α-quartz SiO2, Zr on the Si site complexed with Al on the Si site, μ_tot(q = +1) = 2 μB, μ_tot(q = 0) = 1 μB, q = 0 in a metastable atomic configuration by DD-r²SCAN (remark: it has rearranged away from the named sites; the same atoms are lower as another defect; such values missed their lab check) -> vertical PL energy, conduction band electron captured by the defect at q = +1 5.78 eV, vertical optical ionization energy, electron to the conduction band, initial charge state 0 10.24 eV, vertical PL energy, valence band hole captured by the defect at q = 0 0.34 eV, vertical photoionization energy for hole emission from charge state +1 4.80 eV
amorphous In-Ga-Zn oxide (In:Ga:Zn = 4:1:1), In atom (bonded to 4 O and 1 H; to 5 O without the defect; 1.87 Å from the defect) at an O vacancy holding one H (charge -1; as H on metal; the missing O was bonded to 2 In, 1 Ga and 1 Zn; nearest metals In at 1.7 Å, Ga at 1.8 Å, Zn at 2.3 Å, In at 2.5 Å and Zn at 3.8 Å) by r²SCAN (remark: not checked against measurements; a learned potential made the glass; metals trap two of the electrons, and in HSE06 such forms are almost never as stable as charge +1; without the cell's charged background, about 0.2 eV higher per unit of positive charge; with the core hole its sign may differ) -> ΔE_B(In 1s, initial state) with respect to the pristine-film In average 0.28 eV, ΔE_B(In 1s, initial state) with respect to the same site in the defect-free cell -0.08 eV
a parallel bilayer of WSi2N4 midway between AbBcBbA BcCaCcB and AbBcBbA CaAbAaC stacking, at +4% biaxial strain, sites lettered from the bottom, anions in capitals by HSE06-D3(BJ) on r²SCAN+rVV10 geometries (remark: not checked against measurements; sensitive to the layer spacing, which this method didn't relax) -> relative energy with respect to AbBcBbA BcCaCcB stacking 23.83 meV per unit cell
a-GaZnO (Ga:Zn = 1:1), Zn atom (with a share of the trapped electrons; neighbours O at 1.95, 1.98 and 2.08 Å; nearest metal Ga at 2.37 Å; 4.7 Å from the defect) at an O vacancy holding one H (charge -1; as H on metal; the missing O was bonded to 1 Ga and 2 Zn; nearest metals Zn at 1.5 Å, Zn at 2.1 Å, Ga at 2.7 Å, Ga at 2.9 Å and Ga at 3.4 Å) by LAK on r²SCAN geometries (remark: such values missed their lab check; a learned potential made the glass; metals trap two of the electrons) -> nuclear quadrupole coupling constant C_Q of ⁶⁷Zn 16.9 MHz, quadrupolar asymmetry 0.84
monoclinic HfO2 (space group P21/c), Lu on Hf's site next to interstitial Cu, charge +1, spin 1/2, about C1 symmetry, nucleus: Cu with 4 O at 1.90 to 1.92 Å and 2 Hf at 2.55 Å, part of the defect and with the most spin by DD-PBE0 on HSE06 geometries (remark: transition-metal guests' couplings missed their lab check; much of the isotropic part may be the PAW potential's error; the orbital term is left out, and may be large) -> Fermi contact contribution to the ⁶³Cu hyperfine coupling -365 MHz
PtAl2 (space group No. 225), migration of the C interstitial, stable configuration: substitutional C on the Pt sublattice plus the ejected Pt atom by PBEsol on rescaled r²SCAN geometries (remark: not checked against measurements; the lowest interstitial has a host atom off its site, which may take a high barrier to reach; in the undisturbed crystal it would dissolve less, bind to vacancies more strongly and perhaps move faster) -> migration energy for three-dimensional diffusion excluding zero-point energy 1.55 eV, 3D diffusion barrier with r2SCAN zero-point correction 1.55 eV
a-GaZnO (Ga:Zn = 5:1), Ga atom (bonded to 4 O; 3.96 Å from the defect) at an O vacancy holding two H (charge +2; as one H on metal and a hydroxyl; the missing O was bonded to 2 Ga and 1 Zn; nearest metals Ga at 1.8 Å, Ga at 2.1 Å, Zn at 2.5 Å, Ga at 2.9 Å and Ga at 3.1 Å) by LAK on r²SCAN geometries (remark: such values missed their lab check; a learned potential made the glass) -> ⁷¹Ga quadrupolar coupling constant C_Q 10.3 MHz
gaseous SiCpH3, name: (cyclopentadienyl)silane by binary-encounter-Bethe (BEB) theory on G0W0 levels//ωB97X-D3(BJ) (remark: not checked against measurements) -> total electron ionization cross section at 70 eV 16.7 Å², total electron ionization cross section at 100 eV 15.9 Å², total electron ionization cross section at 200 eV 12.3 Å², total electron ionization cross section at 500 eV 7.04 Å², total electron ionization cross section at 1000 eV 4.23 Å²
MoCl5 adsorbed on the clean GaAs(110) surface, molecular adsorption, coverage 0.74 nm⁻² by rev-vdW-DF2//r²SCAN+rVV10 (remark: the same calculation in r2SCAN+rVV10 missed its lab check; partly dissociated, with a bond stretched by over 18%) -> adsorption energy (negative if bound) -1.48 eV
step ZrBr4* + AlI3* → AlBrI3* + ZrBr3* on ZrAl3(110) (D0_23 structure, Al-terminated) by rev-vdW-DF2 (remark: this method puts whole depositions too far uphill) -> energy change of the surface reaction, each species adsorbed on its own 1.53 eV
Sn solute at the (11-24)[1-100] symmetrical tilt grain boundary in hcp Ru, solute at the Ru site with the most free volume, 1 atom per 0.65 nm² by r²SCAN (remark: this method missed its lab check) -> solute segregation energy, referenced to a substitutional site in bulk Ru (negative values favour segregation) -1.13 eV
gaseous MoCl3(NEtMe), name: trichloro(ethylmethylamido)molybdenum by binary-encounter-Bethe (BEB) theory on G0W0 levels//ωB97X-D3(BJ) (remark: not checked against measurements) -> total electron ionization cross section at 10 eV 0.251 Å², total electron ionization cross section at 12 eV 1.09 Å², total electron ionization cross section at 15 eV 4.39 Å², total electron ionization cross section at 20 eV 10.6 Å², total electron ionization cross section at 30 eV 19.0 Å², total electron ionization cross section at 50 eV 25.6 Å²
Al-site Mn at the commensurate Al3Sc(111)/TaN(0001) heterointerface, with TaN in the WC structure type and N-terminated, substituting on the most compressed Al site, one solute atom per 0.87 nm², matched at 1:4 surface cells, rotated by 0°, TaN strained by -1.6% and -1.6% by r²SCAN (remark: not checked against measurements; an idealized interface, with no sites tried inside the TaN) -> segregation energy E_seg (zero: solute substituting in bulk Al3Sc, negative: bound) -0.16 eV
a 6-atom Sb cluster on TiN(111), with a full layer of O in the places of the next N, lowest flat-lying form by r²SCAN+rVV10 (remark: an idealized termination; the flat form isn't level) -> shortest Sb-Sb distance in the cluster 2.72 angstrom, distance to the nearest surface O atom 2.15 angstrom, net Bader charge of the cluster 1.56 e, net Hirshfeld spin moment of the cluster 0.0 Bohr magnetons, cluster–substrate binding energy excluding the relaxation of the detached cluster (positive = bound) 2.11 eV
O vacancy close to the GaN(1-100)/SiO2 interface, 0.7 Å into the amorphous SiO2 from interface 1, total charge 0, reaction: the O vacancy + H2 → 2 H on its cations by r²SCAN+rVV10 (remark: one path at one site in one model; an end point may not be fully relaxed; more than one step, with one saddle converged; not checked against measurements) -> activation energy of the forward reaction 1.68 eV
wurtzite GaN with Mg on 16.7% of the cation sites and Hf on 16.7% of the cation sites, (0001) film at +2% biaxial strain, one quasi-random Ga32Mg8Hf8N48 cell, lowest unconstrained path found for polarization reversal in 48 formula units by GGA-PBEsol (remark: not checked against measurements) -> ferroelectric switching barrier 76.1 meV per formula unit
hexafluoroacetylacetone (enol) adsorbed on a free monolayer of WSe2, molecular adsorption, coverage 0.66 nm⁻² by RPBE-D3//r²SCAN+rVV10 (remark: not checked against measurements) -> adsorption energy (negative if bound) -0.49 eV
In-site Zn with added H close to the a-HfO2/a-In2O3 interface, distance from interface 1 into the amorphous In2O3: 3.1 Å by r²SCAN (remark: one site in one model; its depth differs with its charge; not checked against measurements) -> hydrogen binding energy with respect to interstitial H 4.9 Å into amorphous In2O3 (positive = bound), Fermi level at the conduction-band minimum of amorphous In2O3 0.63 eV
Rh(CH2CHCH2)(CO)2(ads) → Rh(CH2CHCH2)(CO)(ads) + CO(ads) on RhAl(110) (Al/Rh termination, Al precoverage 15.8 nm⁻²), 1.01 nm² surface supercell by r²SCAN+rVV10//rev-vdW-DF2 (remark: the same calculation in rev-vdW-DF2 missed its lab check on clean surfaces' barriers; the surface itself rearranges) -> activation energy (E_a) relative to the adsorbed reactant state 0.53 eV, apparent activation barrier, referenced to the gas-phase reactant -1.38 eV
first TS in the Ge-O bond-breaking reaction of HF2⁻(aq) with the GeO2 model cluster Ge(OH)3-OGe(OH)3, 2 further explicit waters, etchant at 1 mol/L, associative path; at this point: Ge-F forms and H transfer by ωB97M-V/SMD//B3LYP-D4 -> Wiberg bond index (WBI) for the Ge-O bond to the departing group 0.72, IAO partial charge of the central Ge 1.75 e, IAO charge on the leaving O -0.94 e, Ge-F Wiberg bond order (forming bond) 0.20
aqueous Si-Si cleavage reaction between HF and the Si(SiH3)(OH)2-SiH3 cluster model of silicon, 1 additional explicit water molecule(s), etchant 1 mol/L, associative pathway by r²SCAN-D4/SMD//B3LYP-D4 (remark: this method missed its lab check) -> G_rel of the reactant complex (RC) at 25 °C, with the infinitely separated reactants set to zero 15.5 kJ/mol, relative Gibbs free energy of TS1 (Si-F bond forming and 2 H transfers, 25 °C, separated reactants set to zero) 66.1 kJ/mol, ΔG(separated reactants → intermediate adduct) at 25 °C 49.6 kJ/mol, TS2 free energy referenced to the infinitely separated reactants (Si–Si bond rupture and H transfer, 25 °C) 85.2 kJ/mol, relative free energy of the product complex (PC) at 25 °C, with the sum of the isolated reactants set to zero -112.6 kJ/mol
clean Co(0001), Cl atom (bonded to 3 Co of the surface) of the adsorbed product of the step WCl5 → WCl4* + Cl*, at a coverage of 1.19/nm² by RPBE ΔSCF on r²SCAN+rVV10 geometries (remark: not checked against measurements; the program warned about the relaxation's electronic state; the product may have lower forms) -> BE(Cl 2p3/2) + Φ(adsorbate-free surface) − BE(Cl 2p3/2, Cl bonded to H in HCl gas) -4.00 eV
diffusion of the pair of substitutional S and a vacancy on Ti sites along the (131) twin boundary in C54 TiSi2, a < b < c by RPBE (remark: not checked against measurements; may depend on the cell's width; the defect's lowest form includes an antisite, and might come apart) -> segregation energy relative to the same defect in bulk TiSi2 (negative = favourable) -1.70 eV
ScAl (space group No. 221), La on the Sc site, chemical-potential range limited by precipitation of the pure elements or by vacancies forming spontaneously, without other compounds as competing phases by RPBE on r²SCAN geometries (remark: not checked against measurements; may not be converged with the cell's size) -> solution energy of La under Sc-rich conditions, relative to bulk La 0.77 eV, solution energy of La under Al-rich conditions, relative to bulk La -0.10 eV
V2N (space group No. 162), Ga on the N site, lowest of the nonequivalent sites, elemental-reference or zero-vacancy-energy bounds for the rich limits, equilibrium with other compounds disregarded by optB86b-vdW on r²SCAN geometries (remark: not checked against measurements) -> solution energy of Ga under V-rich conditions, relative to bulk Ga 3.56 eV, solution energy of Ga under N-rich conditions, relative to bulk Ga 6.84 eV
1T-PtSe2 (monolayer, free-standing), defect: Sn adatom by dielectric-dependent range-separated hybrid r²SCAN (remark: such values missed their lab check) -> double donor level (+2/+1) above E_v 0.34 eV, double donor level (+2/+1) below E_c 2.13 eV, (+2/+1) charge transition level relative to the vacuum level -6.10 eV, donor level (+1/0) above E_v 0.94 eV, donor level (+1/0) below E_c 1.54 eV, (+1/0) charge transition level relative to the vacuum level -5.51 eV
Si_Hf defect near the interface between amorphous HfO2 and the amorphous SiO2 beneath it, 0.3 Å from interface 2 in a-HfO2, coordinated by 7 O by HSE (remark: one site in one model; a metastable level; the glass itself may hold the carrier; not converged with the cell's size; this method missed its lab check) -> trap energy E_T − E_V for the +1/0 transition, with respect to the a-HfO2 valence band 0.56 eV, depth of the (+1/0) defect level below the conduction band edge of amorphous HfO2 4.99 eV, trap energy E_T − E_V for the +1/0 transition, with respect to the a-SiO2 valence band 1.03 eV, depth of the (+1/0) defect level below the conduction band edge of amorphous SiO2 6.44 eV, trap energy E_T − E_V for the 0/-1 transition, with respect to the a-HfO2 valence band 5.32 eV, depth of the (0/-1) defect level below the conduction band edge of amorphous HfO2 0.23 eV
parallel bilayer CdBr2 with AbC BcA stacking, atomic planes listed from the bottom, A/B/C for anions and a/b/c for cations by HSE06 on r²SCAN+rVV10 geometries (remark: not checked against measurements) -> valence band edge E_v at the zone centre relative to the vacuum above the top surface -7.988 eV, VBM weight on layer 1 from the bottom 50 %, VBM weight on layer 2 from the bottom 50 %, E_C(Γ) − E_vac,top -3.682 eV, CBM weight on layer 1 from the bottom 50 %, CBM weight on layer 2 from the bottom 50 %
the reaction Al(C2H5)2* + CuI* → Al(C2H5)2I* + Cu* on Al/Cu-terminated η2-CuAl(001) (axes b < c < a) by optB88-vdW//rev-vdW-DF2 (remark: the same calculation in rev-vdW-DF2 missed its lab check) -> E_TS − E_IS, with the reactants adsorbed separately as the initial state 0.71 eV
Si dangling bond back-bonded to two N and one O near the Si4O5N2/Si(001) interface, 1.9 Å into the amorphous Si4O5N2 from interface 1, total charge 0, reaction: Si• + H2S → Si-SH + H by RPBE (remark: one path at one site in one model; no saddle lies above both ends; not checked against measurements) -> activation energy of the forward reaction 0.74 eV, activation energy of the reverse reaction 0.00 eV
H-terminated Si(110) (one H per surface Si atom), etch step H2O2(g) → H2O (near the surface, with no covalent bond to it) + O (on the site's own Si and its neighbour Si), with the surface's Si-Si parted (the first reaction of H2O2 near the Si-Si back bond of (*Si)(*SiH)SiF2; once the site has reacted with 1 HF), 1.25 nm² supercell by transition-state theory on HSE06-D3(BJ)//r²SCAN+rVV10 with a ωB97M-V cluster correction (remark: r2SCAN+rVV10 missed its lab check on barriers; another bond may react more easily) -> log₁₀ of the barrier-crossing rate (s⁻¹ per free site) from the gas phase at 25 °C and 1 Torr -7.6, log₁₀ of the barrier-crossing rate (s⁻¹ per free site) from the gas phase at 250 °C and 1 Torr -3.6, log₁₀ of the barrier-crossing rate (s⁻¹ per free site) from the gas phase at 600 °C and 1 Torr -1.3, log10 of the rate constant in s⁻¹ for passage from the adsorbed state through the TS at 25 °C -1.9, log10 of the rate constant in s⁻¹ for passage from the adsorbed state through the TS at 250 °C 3.8, log10 of the rate constant in s⁻¹ for passage from the adsorbed state through the TS at 600 °C 6.9
gaseous S2, name: disulfur by binary-encounter-Bethe (BEB) theory on G0W0 levels//ωB97X-D3(BJ) (remark: not checked against measurements) -> total electron ionization cross section at 70 eV 7.35 Å², total electron ionization cross section at 100 eV 6.84 Å², total electron ionization cross section at 200 eV 5.08 Å², total electron ionization cross section at 500 eV 2.83 Å², total electron ionization cross section at 1000 eV 1.67 Å²